{"compound": "Mn2Ni intermetallic", "space_group": "I4_1/amd", "method": "DFT-r2SCAN", "states at the Fermi level [per eV per atom]": 0.53}
{"compound": "MnNiPt6 intermetallic", "space_group": "P4/mmm", "method": "DFT-r2SCAN", "states at the Fermi level [per eV per atom]": 0.91}
{"compound": "Pt3GeBi5", "space_group": "P31m", "method": "r²SCAN+rVV10", "states at the Fermi level [per eV per atom]": 0.40}
{"compound": "BaPd4Al8 intermetallic", "space_group": "I4/mmm", "method": "DFT-r2SCAN", "states at the Fermi level [per eV per atom]": 0.25}